According to r²SCAN ΔSCF on r²SCAN+rVV10 geometries, a surface Ga atom (bonded to 3 N, and to N of the adsorbate; level with the adsorbate-free surface's top heavy atom; Ga-N 1.86 to 2.00 Å, Ga-adsorbate N 2.15 Å) beside the adsorbed product of the step NH3 → NH2* + H* (NH3 dissociates at a bond to H) on bare (10-10) face of GaN (coverage 1.01 per nm²) (remark: its lab check passed, but had no case like this; the product may have lower forms) has a Ga 2p3/2 binding energy shift relative to the substrate peak of 0.32 eV, an initial-state Ga 2p3/2 chemical shift referenced to the substrate signal of 0.14 eV and a final-state term of ΔEB(Ga 2p3/2) relative to the substrate peak of 0.18 eV.

At the r²SCAN ΔSCF on r²SCAN+rVV10 geometries level, a surface Ga atom (bonded to 3 O, and to O of the adsorbate; 0.2 Å below the adsorbate-free surface's top heavy atom; one of 2 alike) beside intact adsorbed Mo(CO)6 on pristine β-Ga2O3(010) (coverage 0.73 per nm²) (remark: its lab check passed, but had no case like this; the surface is metastable, as it has a lower form) shows a Ga 2p3/2 binding energy shift relative to the substrate peak of -0.03 eV, an initial-state Ga 2p3/2 chemical shift referenced to the substrate signal of 0.01 eV and a final-state term of ΔEB(Ga 2p3/2) relative to the substrate peak of -0.04 eV.

At the HSE06 ΔSCF on r²SCAN+rVV10 geometries level, a Ga atom (in C2H5Ga; bonded to C, and to 3 O of the surface) of the adsorbed product of the step O-H* + O-GaEt2* → (O)2GaEt* + C2H6 (earlier: GaEt3 binds at O-H and loses Et as C2H6) on a-InGaZnO4 (6.9 OH/nm²) (coverage 0.86 per nm²) (remark: its lab check passed, but had no case like this; one small patch, and a learned potential made the glass; the surface is metastable, as it has a lower form; the product may have lower forms) shows a Ga 2p3/2 binding energy shift relative to the substrate peak of 0.35 eV.